Simulation summary

Neutral Pd_Ti (6-fold site) in PdTi10Sb5 (space group C2) (32-atom cell) was studied in HSE06 hybrid DFT, where its density of states within about 0.4 eV of the Fermi level equals 0.590 states/eV per atom.